Calculated properties

## Li$_5$TaO$_5$ (lithium tantalum oxide) (C2/m), hole carriers
r²SCAN+SOC results
thermopower S with 1e+18 carriers/cm³ at room temperature: 739 μV/K
thermopower S with 1e+19 carriers/cm³ at room temperature: 540 μV/K
thermopower S with 1e+20 carriers/cm³ at room temperature: 344 μV/K
thermopower S with 1e+21 carriers/cm³ at room temperature: 158 μV/K

## BaSrMgSi2O7 (P21), holes
HSE06+SOC results
remark: The holes are so heavy that they may hop rather than move in bands, which the calculation assumes
thermopower S with 1e+18 carriers/cm³ at room temperature: 763 μV/K
thermopower S with 1e+19 carriers/cm³ at room temperature: 564 μV/K
thermopower S with 1e+20 carriers/cm³ at room temperature: 366 μV/K
thermopower S with 1e+21 carriers/cm³ at room temperature: 170 μV/K

## olivine-type LiInSiO$_4$, electrons in the conduction band
r²SCAN+SOC results
thermopower S with 1e+18 carriers/cm³ at room temperature: -381 μV/K
thermopower S with 1e+19 carriers/cm³ at room temperature: -193 μV/K
thermopower S with 1e+20 carriers/cm³ at room temperature: -58 μV/K

## SrTeO3 (P21/c), electrons
r²SCAN+SOC results
thermopower S with 1e+18 carriers/cm³ at room temperature: -570 μV/K
thermopower S with 1e+19 carriers/cm³ at room temperature: -372 μV/K
thermopower S with 1e+20 carriers/cm³ at room temperature: -180 μV/K
thermopower S with 1e+21 carriers/cm³ at room temperature: -42 μV/K

## potassium perchlorate (KClO$_4$) (Pnma), electrons in the conduction band
HSE06+SOC results
thermopower S with 1e+18 carriers/cm³ at room temperature: -419 μV/K
thermopower S with 1e+19 carriers/cm³ at room temperature: -227 μV/K
thermopower S with 1e+20 carriers/cm³ at room temperature: -77 μV/K

## Tl$_3$V$_5$O$_{14}$ (thallium vanadium oxide) (P31m), electrons in the conduction band
HSE06+SOC results
thermopower S with 1e+18 carriers/cm³ at room temperature: -686 μV/K
thermopower S with 1e+19 carriers/cm³ at room temperature: -488 μV/K
thermopower S with 1e+20 carriers/cm³ at room temperature: -292 μV/K
thermopower S with 1e+21 carriers/cm³ at room temperature: -108 μV/K

## zinc hydrogen sulfate (Zn(HSO$_4$)$_2$) (P2$_1$/c), electrons in the conduction band
HSE06+SOC results
thermopower S with 1e+18 carriers/cm³ at room temperature: -415 μV/K
thermopower S with 1e+19 carriers/cm³ at room temperature: -224 μV/K
thermopower S with 1e+20 carriers/cm³ at room temperature: -74 μV/K

## magnesium hydrogen selenite (Mg(HSeO$_3$)$_2$) (P2$_1$/c), hole carriers
r²SCAN+SOC results
remark: The holes are so heavy that they may hop rather than move in bands, which the calculation assumes
thermopower S with 1e+18 carriers/cm³ at room temperature: 780 μV/K
thermopower S with 1e+19 carriers/cm³ at room temperature: 582 μV/K
thermopower S with 1e+20 carriers/cm³ at room temperature: 383 μV/K
thermopower S with 1e+21 carriers/cm³ at room temperature: 184 μV/K

## CsPbF3 (R3c), holes
HSE06+SOC results
thermopower S with 1e+18 carriers/cm³ at room temperature: 442 μV/K
thermopower S with 1e+19 carriers/cm³ at room temperature: 248 μV/K
thermopower S with 1e+20 carriers/cm³ at room temperature: 87 μV/K
thermopower S with 1e+21 carriers/cm³ at room temperature: 24 μV/K

## AuAlSe$_2$ (gold aluminum selenide) (P4$_2$/m), hole carriers
r²SCAN+SOC results
thermopower S with 1e+18 carriers/cm³ at room temperature: 524 μV/K
thermopower S with 1e+19 carriers/cm³ at room temperature: 328 μV/K
thermopower S with 1e+20 carriers/cm³ at room temperature: 149 μV/K
thermopower S with 1e+21 carriers/cm³ at room temperature: 41 μV/K

## CaBi$_3$O$_6$ (calcium bismuth oxide) (R$\bar{3}$), hole carriers
HSE06+SOC results
thermopower S with 1e+18 carriers/cm³ at room temperature: 8 μV/K
thermopower S with 1e+19 carriers/cm³ at room temperature: 8 μV/K
thermopower S with 1e+20 carriers/cm³ at room temperature: 8 μV/K
thermopower S with 1e+21 carriers/cm³ at room temperature: 4 μV/K

## PdSnS (palladium tin sulfide) (Pca2$_1$), hole carriers
HSE06+SOC results
thermopower S with 1e+18 carriers/cm³ at room temperature: 533 μV/K
thermopower S with 1e+19 carriers/cm³ at room temperature: 342 μV/K
thermopower S with 1e+20 carriers/cm³ at room temperature: 177 μV/K
thermopower S with 1e+21 carriers/cm³ at room temperature: 52 μV/K

## Rb$_3$MgH$_5$ (rubidium magnesium hydride) (I4/mcm), hole carriers
r²SCAN+SOC results
thermopower S with 1e+18 carriers/cm³ at room temperature: 528 μV/K
thermopower S with 1e+19 carriers/cm³ at room temperature: 332 μV/K
thermopower S with 1e+20 carriers/cm³ at room temperature: 152 μV/K
thermopower S with 1e+21 carriers/cm³ at room temperature: 46 μV/K

## BaAg$_2$TiF$_8$ (barium silver titanium fluoride) (P2/m), electrons in the conduction band
HSE06+SOC results
remark: The electrons are so heavy that they may hop rather than move in bands, which the calculation assumes
thermopower S with 1e+18 carriers/cm³ at room temperature: -709 μV/K
thermopower S with 1e+19 carriers/cm³ at room temperature: -511 μV/K
thermopower S with 1e+20 carriers/cm³ at room temperature: -315 μV/K
thermopower S with 1e+21 carriers/cm³ at room temperature: -136 μV/K

## K$_2$Ba$_3$Cu$_2$Sb$_2$S$_{10}$ (C2/m), electrons in the conduction band
HSE06+SOC results
thermopower S with 1e+18 carriers/cm³ at room temperature: -525 μV/K
thermopower S with 1e+19 carriers/cm³ at room temperature: -329 μV/K
thermopower S with 1e+20 carriers/cm³ at room temperature: -151 μV/K
thermopower S with 1e+21 carriers/cm³ at room temperature: -46 μV/K

## naldrettite (Pd$_2$Sb), hole carriers
r²SCAN+SOC results
remark: The undoped crystal's own electrons and holes change the coefficient by 10 μV/K or more up to 10²¹ per cm³ at 300 K, up to 10²¹ at 600 K and up to 10²¹ at 900 K, and the second set's often at heavier doping and lower temperature too. Those values, of which some even have their sign reversed, hang on the overlap, and on giving electrons and holes the same relaxation time. HSE06 gives these bands no gap
thermopower S with 1e+18 carriers/cm³ at room temperature: -2 μV/K
thermopower S with 1e+19 carriers/cm³ at room temperature: -2 μV/K
thermopower S with 1e+20 carriers/cm³ at room temperature: -2 μV/K
thermopower S with 1e+21 carriers/cm³ at room temperature: 0 μV/K